Task: estimate the HISS result for a neutral Ge vacancy (site 2 of 2) in a sheet of GeAs2 (48-atom cell).
Answer: calculated largest energy gap near the Fermi level 1.123 eV

Q: What does MS1 give for BaCuSe$_{2}$(001) surface (P4/nmm, No. 129) (9.4 Å thin film)?
A: The calculated band gap is 0.00 eV.